Simulation summary

r²SCAN run on orthorhombic plutonium osmium boride PuOsB2 (space group #62) finished: N(E) within ~0.4 eV of E_F = 0.562 states/eV per atom, near-E_F spin polarization = 58.72 %, largest atomic spin magnetic moment = 4.440 μ_B
GGA-PBEsol run on TiTaCo2Al4 (space group P4mm), neutral Ti-on-Ta antisite, 32-atom cell finished: N(E) within ~0.4 eV of E_F = 0.710 states/eV per atom
rMS-RPBEl run on tetragonal Ru-Cu-Al compound Ru3CuAl4 (space group #123), Zn_Al defect, 12.5% Zn finished: N(E) within ~0.4 eV of E_F = 0.473 states/eV per atom
r²SCAN+rVV10 run on rhombohedral W-Ni compound W4Ni9 (space group #166), V_Ni^× defect (6-fold site), 52-atom cell finished: N(E) within ~0.4 eV of E_F = 1.063 states/eV per atom
GGA-PBEsol run on HfTaPd6 (space group P63/mmc) finished: N(E) within ~0.4 eV of E_F = 0.339 states/eV per atom
r²SCAN run on tetragonal Y-Sc-Rh-Pt compound YScRhPt (space group #99) finished: N(E) within ~0.4 eV of E_F = 0.521 states/eV per atom
r²SCAN run on Mg2HfZrRh4 (space group P4/mmm), Y substituting for Hf, 1 in 4 finished: N(E) within ~0.4 eV of E_F = 0.256 states/eV per atom
HLE17 run on B2 CuPd, Ga_Cu defect, 6.25% Ga finished: N(E) within ~0.4 eV of E_F = 0.221 states/eV per atom
GGA-PBEsol run on tetragonal W-Mo-Al compound WMoAl2 (space group #99), V_W^× defect, 32-atom cell finished: N(E) within ~0.4 eV of E_F = 0.517 states/eV per atom
r²SCAN run on tetragonal Al4Ir8WMo2Nb (space group #139) finished: N(E) within ~0.4 eV of E_F = 0.321 states/eV per atom, energy of mixing ΔE_mix (reference states: MoWIr4Al2 and NbMoIr4Al2, both in space group P4/mmm) = -7.777 meV atom⁻¹
r²SCAN+SOC run on orthorhombic indium gallium antimonide In2Ga3Sb5 (space group #22), Sn_Sb defect (next to 4 Ga and 2 Sb), 1 in 15 finished: N(E) within ~0.4 eV of E_F = 0.383 states/eV per atom
r²SCAN run on TiNbCo8Al2 (space group P3m1), neutral Co-on-Al antisite (next to 3 Al, 12 Co and 1 Ti), 36-atom cell (remark: doubtful) finished: N(E) within ~0.4 eV of E_F = 0.994 states/eV per atom, near-E_F spin polarization = -42.31 %, net spin magnetic moment per cell = 34.33 μ_B, largest atomic spin magnetic moment = 1.857 μ_B
r²SCAN run on Hf2Mn3Ga (space group R-3m), Sc substituting for Hf, 1 in 8 finished: N(E) within ~0.4 eV of E_F = 0.881 states/eV per atom
r²SCAN run on RhPd2In4 (space group I4/mmm), neutral In-on-Rh antisite, 28-atom cell finished: N(E) within ~0.4 eV of E_F = 0.382 states/eV per atom
HSE06 run on monoclinic PdPtTeSe3 (space group #7), V_Se^× defect (site 1 of 3), 24-atom cell finished: N(E) within ~0.4 eV of E_F = 0.177 states/eV per atom
SG4 run on YbCu2 (space group P63/mmc) finished: N(E) within ~0.4 eV of E_F = 0.479 states/eV per atom
HSE06 run on YPd5Te (space group P4/mmm) finished: N(E) within ~0.4 eV of E_F = 0.270 states/eV per atom
LDA run on tetragonal La-Y-Sn compound La2YSn (space group #123) finished: N(E) within ~0.4 eV of E_F = 1.273 states/eV per atom
LDA run on tetragonal calcium cadmium oxide CaCd3O4 (space group #123) (remark: doubtful: the average over energy may be far from the value at the Fermi level itself, and can even change the other way) finished: N(E) within ~0.4 eV of E_F = 0.170 states/eV per atom
HSE06 run on tetragonal Co-Ni compound Co8Ni (space group #139), C_i^× defect, 27-atom cell (remark: doubtful: the cells may be in different spin or electronic states, so their differences needn't come from the stated change) finished: N(E) within ~0.4 eV of E_F = 0.293 states/eV per atom, near-E_F spin polarization = -35.84 %, net spin magnetic moment per cell = 46.88 μ_B, largest atomic spin magnetic moment = 2.128 μ_B
r²SCAN run on C15 Co2Ta, Ru_Co defect, 1 in 16 finished: N(E) within ~0.4 eV of E_F = 1.014 states/eV per atom, near-E_F spin polarization = 2.16 %, net spin magnetic moment per cell = 24.25 μ_B, largest atomic spin magnetic moment = 1.589 μ_B
SG4 run on monoclinic Ba-Zn-Ga compound Ba3Zn4Ga2 (space group #12), Al_Zn defect (next to 2 Ga and 1 Zn), 1 in 12 (remark: doubtful: the cells may differ in a second way, such as a distortion that only some of them made, so their differences needn't come from the stated change) finished: N(E) within ~0.4 eV of E_F = 0.906 states/eV per atom
r²SCAN+SOC run on tetragonal lanthanum copper gallium germanide LaCu2GaGe (space group #107), Au_Ga defect, 1 in 5 finished: N(E) within ~0.4 eV of E_F = 0.396 states/eV per atom
HSE06 run on WPO5 (space group C2/c), Sb substituting for P, 1 in 4 (remark: doubtful: the average over energy may be far from the value at the Fermi level itself, and can even change the other way) finished: N(E) within ~0.4 eV of E_F = 0.069 states/eV per atom
GGA-PBEsol run on tetragonal Ti-Fe-Pt compound TiFePt14 (space group #123) finished: N(E) within ~0.4 eV of E_F = 1.060 states/eV per atom, near-E_F spin polarization = -1.86 %, largest atomic spin magnetic moment = 3.235 μ_B
HISS run on V3W3Mo (space group P-1) finished: N(E) within ~0.4 eV of E_F = 0.603 states/eV per atom
vdW-DF-C09 run on hexagonal YSi2 finished: N(E) within ~0.4 eV of E_F = 0.521 states/eV per atom
PBEsol+SOC run on BaLu2NiO5 (space group Immm) finished: N(E) within ~0.4 eV of E_F = 0.260 states/eV per atom, largest atomic spin magnetic moment = 1.075 μ_B, largest magnitude of the atomic orbital moment μ_L = 0.090 μ_B
HSEsol run on tetragonal Ru-Pt-Cu-Al compound RuPt2CuAl8 (space group #89) finished: N(E) within ~0.4 eV of E_F = 0.345 states/eV per atom
TM run on BaAg2BiAs (space group P4/nmm), Sr substituting for Ba, 1 in 8 finished: N(E) within ~0.4 eV of E_F = 0.269 states/eV per atom
LDA run on LaYSc2Pt4 (space group P4/mmm) finished: N(E) within ~0.4 eV of E_F = 0.691 states/eV per atom
GGA-PBEsol run on hexagonal manganese phosphide Mn7P4 (space group #187) finished: N(E) within ~0.4 eV of E_F = 0.825 states/eV per atom, near-E_F spin polarization = 1.28 %, largest atomic spin magnetic moment = 3.456 μ_B